Computed values

crystal, system, method, remark, result
Nb at the Σ5 (310)[001] symmetric tilt grain boundary in fcc Ir, one solute atom per 0.94 nm², RPBE, the same calculation in r2SCAN missed its lab check, "segregation energy at the most stable site, relative to a substitutional site in bulk Ir (negative = favorable segregation) -0.30 eV"
Si at the coincidence interface of Ir(111) with Ti(0001), "substituting on the most compressed Ir site, one solute atom per 1.02 nm², matched at 16:13 surface cells, rotated by 13.9°, Ti strained by 2.7% and 2.7%", r2SCAN, "not checked against measurements; an idealized interface, with no sites tried inside the Ti; the interface's composition is only metastable; a lower structure may exist", "ΔE_seg (bulk Ir substitutional reference, negative = exothermic segregation) -0.09 eV"
Zr at the Ir(111)/TaN(0001) coincidence interface with Ta-terminated WC-type TaN, "one solute atom per 1.02 nm², matched at 16:13 surface cells, rotated by 13.9°, TaN strained by 2.7% and 2.7%", r2SCAN, "not checked against measurements; an idealized interface, with no sites tried inside the TaN", "segregation energy at the most stable site, relative to a substitutional site in bulk Ir (negative = favorable segregation) 0.00 eV"
Zn segregant at the Ti-terminated Ir(111)/TiN(111) coincidence interface, "substituting on the most open Ir site, one solute atom per 1.02 nm², matched at 16:13 surface cells, rotated by 13.9°, TiN strained by 0.8% and 0.8%", r2SCAN, "not checked against measurements; an idealized interface, with no sites tried inside the TiN", "ΔE_seg (bulk Ir substitutional reference, negative = exothermic segregation) 0.32 eV"
Co at the coherent interface of Ir(111) with Ru(0001), "substituting for Ir 1.1 Å from the interface plane, one solute atom per 0.77 nm², matched at 1:1 surface cells, rotated by 0°, Ru strained by 0.5% and 0.5%", r2SCAN, "not checked against measurements; an idealized interface, with no sites tried inside the Ru", "ΔE_seg (bulk Ir substitutional reference, negative = exothermic segregation) 0.32 eV"
Ru at the metal/ceramic-type coincidence boundary joining Ir(111) to the Si-terminated (111) face of 3C-SiC, "one solute atom per 0.77 nm², matched at 4:3 surface cells, rotated by 30°, SiC strained by 1.9% and 1.9%", RPBE, "not checked against measurements; an idealized interface, with no sites tried inside the SiC", "segregation energy at the most stable site, relative to a substitutional site in bulk Ir (negative = favorable segregation) 0.00 eV"
"interfacial Mn in the Ir(111)/Al2O3(0001) coincidence interface (alpha polymorph of Al2O3, Al-terminated)", "substituting on the most compressed Ir site, one solute atom per 0.77 nm², matched at 3:1 surface cells, rotated by 30°, Al2O3 strained by -1.1% and -1.1%", r2SCAN, "not checked against measurements; an idealized interface, with no sites tried inside the Al2O3; the cell's two interfaces act on each other across the thin layer", "ΔE_seg (bulk Ir substitutional reference, negative = exothermic segregation) -0.42 eV"